Computed values

Q: What does HSE06 on r2SCAN geometries give for an In atom (bonded to 6 O; 3.66 Å from the defect) at interstitial H (charge -1; as H on metal; nearest metals In at 1.8 Å, In at 1.9 Å, Zn at 2.6 Å, Ga at 2.8 Å and In at 3.4 Å) in low-density a-InGaZnO4 model with ρ = 5.24 g·cm⁻³ (remark: such values missed their lab check, which had only other elements; a learned potential made the glass; usually not the lowest form at this charge; includes a lasting rearrangement of the glass; the sign means little, as η is near 1)?
A: The C_Q(¹¹⁵In) is -259 MHz.